DFT results

Within PET-OMAD-S (machine-learned potential), SrPb₃Te₄ (Pm-3m, no. 221) is found to have a S-wave velocity of the polycrystalline material of 1.593 km/s and a θD from the mean sound velocity of 162.6 K.